Computed values

Formula  Symmetry  Method  Result
CdIn4Sb4S  R3m  PET-OMAD-S (machine-learned potential)  elastic constant C44 16.19 GPa; Poisson's ratio (Hill average) 0.302; longitudinal speed of sound in a polycrystal 3.472 km/s; transverse speed of sound in a polycrystal 1.850 km/s; elastic Debye temperature 192.3 K
LiGaSe2  P-4m2  PET-MAD-S 1.6+D3(BJ) (machine-learned potential)  elastic constant C44 20.92 GPa; Poisson's ratio (Hill average) 0.294; longitudinal speed of sound in a polycrystal 4.007 km/s; transverse speed of sound in a polycrystal 2.165 km/s; elastic Debye temperature 254.5 K
TiCoPtAl  I-4m2  PET-OMat-S (machine-learned potential)  elastic constant C44 86.51 GPa; Poisson's ratio (Hill average) 0.336; longitudinal speed of sound in a polycrystal 5.216 km/s; transverse speed of sound in a polycrystal 2.590 km/s; elastic Debye temperature 360.3 K
InAl2PAs2  I-4m2  GFN1-xTB (tight binding)  elastic constant C44 14.28 GPa; Poisson's ratio (Hill average) 0.378; Vickers hardness (empirical estimate) 2.608 GPa; longitudinal speed of sound in a polycrystal 4.594 km/s; transverse speed of sound in a polycrystal 2.038 km/s; elastic Debye temperature 239.8 K
CdGeN2  R-3m  DFT-LDA  elastic constant C44 -16.60 GPa
NbMoSi2  P3m1  PET-OMat-S (machine-learned potential)  elastic constant C44 155.4 GPa; Poisson's ratio (Hill average) 0.382
LaAg2HgSi  I4mm  PET-OMat-S (machine-learned potential)  elastic constant C44 30.41 GPa; Poisson's ratio (Hill average) 0.370; longitudinal speed of sound in a polycrystal 3.333 km/s; transverse speed of sound in a polycrystal 1.516 km/s; elastic Debye temperature 180.6 K
PtAgCu2  P4mm  MACE-MPA-0 (machine-learned potential)  elastic constant C44 68.59 GPa; Poisson's ratio (Hill average) 0.351; longitudinal speed of sound in a polycrystal 3.958 km/s; transverse speed of sound in a polycrystal 1.895 km/s; elastic Debye temperature 260.6 K